Simulation summary

r2SCAN run on Cd3HgZn2S6 [Cm], uniaxial [100] strain of -1.2% finished: electron effective mass = 0.15 mₑ